Calculated properties

Hf2RhAu (P4/mmm)
functional: r²SCAN
cell volume per atom: 18.3 A^3/atom